Computed values

TlAgPbF$_6$ [P4$_2$nm] | r2SCAN | mean Bader charge (Tl): 1.91 e | mean Bader charge (Ag): 0.82 e | mean Bader charge (Pb): 1.65 e | mean Bader charge (F): -0.73 e
BaSeS$_3$ [Pnma] | r2SCAN+rVV10 | mean Bader charge (Ba): 1.54 e | mean Bader charge (Se): 0.62 e | mean Bader charge (S): -0.72 e
ZrTi$_6$Sb$_6$ [P6/mmm] | r2SCAN | mean Bader charge (Zr): 1.36 e | mean Bader charge (Ti): 0.93 e | mean Bader charge (Sb): -1.15 e
Ba2Mg6ZnGa [R-3m] | r2SCAN | mean Bader charge (Ba): 1.07 e | mean Bader charge (Mg): 0.95 e | mean Bader charge (Zn): -3.90 e | mean Bader charge (Ga): -3.94 e
SrLa$_2$Pd [Cmcm] | r2SCAN | mean Bader charge (Sr): 1.08 e | mean Bader charge (La): 0.44 e | mean Bader charge (Pd): -1.97 e
MnRhGe [P63/mmc] | r2SCAN | mean Bader charge (Mn): 0.83 e | mean Bader charge (Rh): -0.84 e | mean Bader charge (Ge): 0.02 e
TiNb$_2$Te$_4$ [C2/m] | r2SCAN | mean Bader charge (Ti): 1.34 e | mean Bader charge (Nb): 1.03 e | mean Bader charge (Te): -0.85 e
CaNiRh2B [P4/mmm] | r2SCAN | mean Bader charge (Ca): 1.32 e | mean Bader charge (Ni): -0.06 e | mean Bader charge (Rh): -0.52 e | mean Bader charge (B): -0.23 e
SrMn$_3$O$_6$ [Cc] | r2SCAN+U | mean Bader charge (Sr): 1.67 e | mean Bader charge (Mn): 1.85 e | mean Bader charge (O): -1.20 e
HfTi$_4$Mn$_5$ [P4/mmm] | r2SCAN | mean Bader charge (Hf): 0.83 e | mean Bader charge (Ti): 1.06 e | mean Bader charge (Mn): -1.01 e
Ag$_2$Cr$_3$NbS$_8$ [P1] | r2SCAN | mean Bader charge (Ag): 0.45 e | mean Bader charge (Cr): 1.40 e | mean Bader charge (Nb): 2.04 e | mean Bader charge (S): -0.89 e
RhIr [C2/m] | r2SCAN | mean Bader charge (Rh): 0.10 e | mean Bader charge (Ir): -0.10 e
Sr$_3$PdAs$_4$ [Immm] | r2SCAN+rVV10 | mean Bader charge (Sr): 1.41 e | mean Bader charge (Pd): -0.30 e | mean Bader charge (As): -0.99 e
Co$_2$PtTe$_6$ [P$\bar{3}$1m] | r2SCAN+rVV10 | mean Bader charge (Co): 0.12 e | mean Bader charge (Pt): -0.48 e | mean Bader charge (Te): 0.04 e
BaLaAu2 [P4/mmm] | r2SCAN | mean Bader charge (Ba): 1.20 e | mean Bader charge (La): 1.52 e | mean Bader charge (Au): -1.36 e
RhInGe [P-62m] | r2SCAN | mean Bader charge (Rh): -0.79 e | mean Bader charge (In): 0.70 e | mean Bader charge (Ge): 0.08 e
PdV2O6 [C2/c] | r2SCAN | mean Bader charge (Pd): 1.12 e | mean Bader charge (V): 2.28 e | mean Bader charge (O): -0.95 e
CeS$_3$ [Cmcm] | r2SCAN+rVV10 | mean Bader charge (Ce): 1.92 e | mean Bader charge (S): -0.64 e
Ag$_3$Cl$_2$F$_3$ [Cm] | r2SCAN | mean Bader charge (Ag): 0.97 e | mean Bader charge (Cl): -0.43 e | mean Bader charge (F): -0.68 e
Mg$_3$InGa$_4$ [Pmma] | r2SCAN | mean Bader charge (Mg): 1.51 e | mean Bader charge (In): -0.23 e | mean Bader charge (Ga): -1.07 e
CaAg(SO$_4$)$_2$ [P$\bar{1}$] | r2SCAN | mean Bader charge (Ag): 1.14 e | mean Bader charge (Ca): 1.70 e | mean Bader charge (S): 4.06 e | mean Bader charge (O): -1.37 e
Bi$_6$O$_5$F$_8$ [P1] | r2SCAN | mean Bader charge (Bi): 2.11 e | mean Bader charge (O): -1.25 e | mean Bader charge (F): -0.80 e
lanthanum chromate(V) (LaCrO4) [No. 14] | r2SCAN+U | mean Bader charge (La): 2.27 e | mean Bader charge (Cr): 2.09 e | mean Bader charge (O): -1.09 e
Rb$_5$KF$_7$ [Cmcm] | r2SCAN | mean Bader charge (Rb): 0.89 e | mean Bader charge (K): 0.89 e | mean Bader charge (F): -0.76 e